DFT results

transition-state theory on HSE06-D3(BJ)//r2SCAN+rVV10 with a ωB97M-V cluster correction run on Si(100)-(2×1):F with one F per dimer atom, etch step (*Ge)(*Si)(*SiF)SiF + HF(g) → (*Si)(*SiF)SiF2 + *GeH (HF breaking the Si-Ge back bond; Ge in place of one of the site's Si neighbours), 1.18 nm² cell (remark: r2SCAN+rVV10 missed its lab check on barriers) finished: log10 of the rate of passage through the TS in s⁻¹ per free site from the gas-phase reactant at 1 Torr and 25 °C = -17.7, log10 of the rate of passage through the TS in s⁻¹ per free site from the gas-phase reactant at 1 Torr and 250 °C = -8.8, log10 of the rate of passage through the TS in s⁻¹ per free site from the gas-phase reactant at 1 Torr and 600 °C = -4.0, log10(k/s⁻¹) for barrier crossing from the adsorbed state at 25 °C = -13.3, log10(k/s⁻¹) for barrier crossing from the adsorbed state at 250 °C = -2.4, log10(k/s⁻¹) for barrier crossing from the adsorbed state at 600 °C = 3.4
transition-state theory on ωB97M-V//r2SCAN+rVV10 run on α-cristobalite SiO2(101) with 4.9 single Si-OH groups per nm², etch step (*NH)2(*O)SiF + H2O(g) → (*NH)(*O)SiF(OH) + *NH2 (H2O breaking the Si-N back bond; NH in place of two of the site's O neighbours), 1.63 nm² cell (remark: r2SCAN+rVV10 missed its lab check on barriers) finished: lg(r/s⁻¹) per free surface site at 25 °C, starting from the gas at a pressure of 1 Torr = -13.3, lg(r/s⁻¹) per free surface site at 250 °C, starting from the gas at a pressure of 1 Torr = -6.9, lg(r/s⁻¹) per free surface site at 600 °C, starting from the gas at a pressure of 1 Torr = -3.4, log10(k/s⁻¹) from the adsorbed state at 25 °C = -11.5, log10(k/s⁻¹) from the adsorbed state at 250 °C = -1.4, log10(k/s⁻¹) from the adsorbed state at 600 °C = 4.0